Simulation summary

Within DFT (r2SCAN), the Cl-H pair (Cl_C–H_i) in 4H-SiC (C_h site, net magnetic moment 1 μB at q = +1 and 0 μB at q = 0, not the lowest-energy form but a metastable one at q = +1) (remark: depends on the cell's size; such values missed their lab check) is found to have an emission width at 0 K (hole capture at charge 0) of 0.44 eV.